First-principles data

| crystal | symmetry | case | method | CBM depth below vacuum [eV] |
|---|---|---|---|---|
| RhAsTe | - | (001) surface slab, ~12 Å thick, outermost As replaced by Sb | HSE | 4.49 |
| BiAlTe3 | P21/m | (010) surface, 8.3 Å film | r²SCAN | 4.16 |
| Ag2SiSe3 | P2_1/c | (010) facet, 6.9 Å thick film | HSE | 3.65 |
| BaAgI3 | C2/m | (001) facet, 15.2 Å thick film | optB88-vdW | 2.86 |
| RhPoAt | C2/m | nanosheet, layer count 1 | TASK | 3.47 |
| Cs2KIrF6 | Fm-3m | (110) surface, 9.6 Å film | r2SCAN+SOC | 1.62 |
| InSeO3F | P2_1/m | (100) facet, 8.4 Å thick film | r²SCAN | 4.70 |
| ullmannite-type IrBiSe | - | (001) facet, 12.6 Å thick film | GGA-PBEsol | 4.45 |
| ordered LiTe0.5S1.5 | P2_1/c | (010) facet, 17.0 Å thick film | TASK | 5.38 |
| silicon diarsenide (SiAs2) | - | nanosheet | HSE | 3.67 |
| ScTaN2 | P6_3/mmc | (11-20) facet, 6.1 Å thick film | r²SCAN | 3.47 |
| CuBi3O6 | P2/m | (110) facet, 12.6 Å thick film | HSE | 4.48 |